compound, symmetry, case, method, volume [Å³/atom]
GaAlS₂Se, Cm, -, LDA, 21.6
Rb2KInI4, P2/m, -, LAK, 47.8
CaPdAlSi₂, I4̄m2, -, optB88-vdW, 17.8
PtAgCuAl3, Pmm2, -, r²SCAN+SOC, 17.1
CaAu₃Si, I4mm, -, PET-OMat-S (machine-learned potential), 20.8
SrPb₂O₂I₂, C2/m, ε_biax = +1% in the (001) plane, r²SCAN+rVV10, 28.5
Mg3TiAg4, P4/mmm, -, MACE-MPA-0 (machine-learned potential), 18.5
ordered GaP₀.₂Sb₀.₈, R3m, -, r²SCAN, 27.1